Computed values

With rev-vdW-DF2, we obtain for the reaction SiIOC(CH3)(CHC(CH3)(O))* → acac* + SiI* on Si-terminated MnP-type RhSi(011) (axes b < a < c) (acac: acetylacetonate) (remark: this method missed its lab check) an Ea from the adsorbed reactant of 1.41 eV.
Calculations on NH2 adspecies on the Si termination of tetragonal MoSi2(112) with r²SCAN+rVV10//rev-vdW-DF2 (remark: the same calculation in rev-vdW-DF2 missed its lab check) yield a formation energy w.r.t. NH3(g) + H2(g) of -1.10 eV.
With harmonic transition-state theory on optB88-vdW//rev-vdW-DF2, we obtain for the splitting of surface-bound Al(CH3CH(CH2)CH3)F into adsorbed Al(CH3CH(CH2)CH3) and one fluorine adatom on an Al3Ta(110) slab terminated by aluminum (remark: the same calculation in rev-vdW-DF2 missed its lab check on barriers) a log10(kf/s⁻¹) at 200 °C of 6.3, a log10(kf/s⁻¹) at 300 °C of 7.6 and a log10(kf/s⁻¹) at 400 °C of 8.5.
Calculations on N on O's site in amorphous In-Ga-Zn oxide (In:Ga:Zn = 3:1:2) (at an O site originally bonded to Zn at 1.93 Å, In at 2.17 Å, Zn at 2.22 Å, In at 2.26 Å) with HSE06 (remark: a learned potential made the glass; not checked against measurements, and a related check on crystals missed; the RPA puts such levels lower in energy; one site in one model) yield a (1+/1-) charge transition level below the CBM of 0.43 eV.